DFT results

Ti$_2$CaSrO$_6$ in I-42m, #121
functional: DFT (PBE)
ΔE$_f$: -3.15 eV/atom

Co$_2$SbAsSe$_2$ in P2$_1$, #4
functional: PET-OMat-S (machine-learned potential)
ΔE$_f$: -0.31 eV/atom

SnZrBa$_2$O$_6$ in Fm-3m, #225, vanadium incorporated on the Zr sublattice, substitution level 1/4
functional: RPBE
net spin magnetisation per cell: 1 Bohr magnetons
largest on-site spin moment: 1.017 Bohr magnetons

Na5H7Se4O18 in P-1, Te substituting for Se (site 1 of 2), 1 in 4
functional: HSEsol
computed width of the largest electronic gap close to E$_F$: 4.285 eV
computed energy separation between the highest filled and lowest empty states: 4.285 eV

molybdenite (MoS$_2$) in P6$_3$/mmc, #194, Fe incorporated on the Mo sublattice, biaxial ε$_∥$ = +0.75% on (0001), doping level 1/8
functional: PET-OMat-S+D3(BJ) (machine-learned potential)
energy of substitution: 2.45 eV

HfS2, sheet
functional: DFT (PBEsol)
electron affinity χ: 5.15 eV

ε-InSe
functional: PBE+D3(BJ)
ΔE$_f$: -0.48 eV/atom
measured: InSe (phase not stated): formation enthalpy = -28 kcal/mol (298 K)

FeS in P4/nmm
functional: MACE-MPA-0 (machine-learned potential)
remark: doubtful: it includes the strain energy of another functional's geometry
ΔE$_f$: -0.50 eV/atom
measured: FeS (pyrrhotite-α): formation enthalpy = -100 kJ/mol, or -0.5182 eV/atom (298 K)

GaZnNi$_2$, (110)-oriented slab, around 8 angstroms thick, outermost gallium swapped out for lead
functional: r2SCAN meta-GGA
E$_{vac}$ − E$_F$: 4.23 eV

Sn3S4Se2, sheet
functional: DFT (PBEsol)
unit-cell parameter a: 3.702 angstrom
unit-cell edge length b: 19.22 angstrom
thickness d from the bottommost to the topmost atom: 3.108 angstrom

MgZnO2 in R-3m, (11-20) surface, 7.5 Å film
functional: MACE-MPA-0 (machine-learned potential)
surface energy: 1.72 J/m2

MoC in P6$_3$/mmc, #194
functional: DFT (PBE)
electronic DOS in a window of about ±0.2 eV centered on the Fermi energy: 0.387 states/eV per atom

In$_3$Ag$_7$ in P3m1, #156, Sn incorporated on the In sublattice (site 3 of 3), Sn doping level: 11.1%
functional: PBE+D3(BJ)
remark: doubtful
electronic DOS in a window of about ±0.4 eV centered on the Fermi energy: 0.347 states/eV per atom

SiSe$_2$ in I-42d, #122, (110) face, 12.1 Å thick film
functional: PET-OMat-S (machine-learned potential)
surface energy: 0.44 J/m2

Al$_2$SeS in R3m, #160, 2D form, 3 layers thick
functional: PBE+D3(BJ)
remark: doubtful
ionisation energy: 5.59 eV

VWMoSi6 in Fmm2, neutral C interstitial, 27-atom cell
functional: DFT (PBE)
remark: doubtful: the average over energy may be far from the value at the Fermi level itself, and can even change the other way
electronic DOS in a window of about ±0.4 eV centered on the Fermi energy: 0.287 states/eV per atom

AlInSc$_3$N$_5$ in I4mm, #107, (110) face, 6.7 Å thick film
functional: DFT (PBEsol)
ionisation energy: 3.91 eV

AlGa$_3$As$_4$ in Amm2, #38
functional: DFT (PBE)
unit-cell parameter a: 4.077 angstrom
unit-cell edge length b: 8.145 angstrom
lattice parameter c: 11.50 angstrom

rocksalt PbS
functional: GLLB-SC
computed width of the largest electronic gap close to E$_F$: 1.263 eV
computed energy separation between the highest filled and lowest empty states: 1.263 eV
measured: band gap = 0.4 eV (298 K)

Na$_2$ClBr in R-3m, #166, (11-20) face, 11.9 Å thick film
functional: DFT-LDA
electron affinity χ: 2.34 eV

MoSeTe, 2D form
functional: r2SCAN+rVV10
mean in-plane stiffness (2D Young's modulus): 99.08 N/m

GeSi$_3$ in R3m, #160, (11-20) face, 5.8 Å thick hydrogen-passivated film
functional: DFT (PBEsol)
slab thickness between the outermost non-H nuclei: 3.896 angstrom
smallest separation between two non-hydrogen atoms: 2.343 angstrom

Al5InN2P4 in Pm
functional: r2SCAN meta-GGA
ΔE$_f$: -0.71 eV/atom

Na2SbPN4 in I-4
functional: DFT (PBEsol)
remark: doubtful
Sb–neighbour distance averaged over the 4 closest atoms: 1.996 angstrom